Calculated properties

VMoP$_{2}$ in Pmc2$_{1}$, orthorhombic / PET-MAD-S 1.6 (machine-learned potential) / incompressibility 162 GPa
LiAgGa2Te4 in I-4 / GGA-PBEsol / incompressibility 38 GPa